Calculated properties

| Crystal | Case | Theory | Remark | Effective formation energy (against the bulk, stoichiometric crystal at 300 °C) [eV] |
|---|---|---|---|---|
| the Si vacancy on Si/W-terminated C11b WSi2(103) | ideal cut | DFT (r2SCAN) | not checked against measurements; this ideal face wouldn't be stable in equilibrium; may not be converged with the cell's size | 1.34 |